First-principles data

Within LAK with a full core hole on r2SCAN geometries, an O atom (neighbours Zn at 2.04 Å (which has 4 O), In at 2.11 Å (5 O), In at 2.15 Å (6 O), In at 2.20 Å (5 O)) in a-InGaZnO4 at a low density of 4.75 g/cm³ (sample 5, generated by quenching, no defect introduced, smeared by 1 eV, energy axis anchored to the peak position measured for ZnO) (remark: not checked against measurements; a learned potential made the glass) is found to have a peak cross-section of the O K-edge absorption (1st of 4 peaks) of 0.90 Mb, a peak cross-section of the O K-edge absorption (2nd of 4 peaks) of 0.74 Mb, a peak cross-section of the O K-edge absorption (3rd of 4 peaks) of 0.69 Mb and a peak cross-section of the O K-edge absorption (4th of 4 peaks) of 0.35 Mb.

Within r2SCAN with half a core hole, an O atom (of a hydroxyl; neighbours Ga at 1.90 Å (which has 4 O), Ga at 2.05 Å (5 O); H at 0.984 Å; 0.98 Å from the defect) at interstitial H (charge +1; as a hydroxyl; nearest metals Ga at 2.4 Å, Ga at 2.4 Å, Ga at 2.8 Å, Zn at 3.0 Å and Ga at 3.1 Å) in a-In–Ga–Zn–O with cation ratio In:Ga:Zn = 1:4:1 (broadening of 1 eV, energy axis shifted so the ZnO peak matches experiment) (remark: not checked against measurements; a learned potential made the glass) is found to have a peak cross-section of the O K-edge absorption (the only peak) of 1.57 Mb.

An O atom (neighbours Ga at 1.84 Å (which has 4 O), Ga at 1.88 Å (4 O), Ga at 2.00 Å (6 O)) in non-crystalline In-Ga oxide of metal composition In:Ga = 1:2 (sample 8, generated by quenching, no defect introduced, smeared by 1 eV, energy axis anchored to the peak position measured for ZnO) was studied in r2SCAN with a full core hole (remark: not checked against measurements; a learned potential made the glass), where its peak cross-section of the O K-edge absorption (1st of 2 peaks) equals 1.30 Mb and its peak cross-section of the O K-edge absorption (2nd of 2 peaks) equals 0.82 Mb.

Within LAK with a full core hole on r2SCAN geometries, an O atom (neighbours Ga at 1.85 Å (which has 4 O), Ga at 1.91 Å (4 O), Zn at 2.11 Å (4 O); 1.55 Å from the defect) at an O vacancy (charge +2; the missing O was bonded to 2 Ga and 2 Zn; nearest metals Ga at 1.8 Å, Ga at 2.0 Å, Zn at 2.1 Å, Zn at 2.6 Å and Zn at 3.4 Å) in non-crystalline Ga-Zn oxide of metal composition Ga:Zn = 1:1 (broadening of 1 eV, energy axis shifted so the ZnO peak matches experiment) (remark: not checked against measurements; a learned potential made the glass) is found to have a peak cross-section of the O K-edge absorption (1st of 2 peaks) of 1.28 Mb and a peak cross-section of the O K-edge absorption (2nd of 2 peaks) of 0.52 Mb.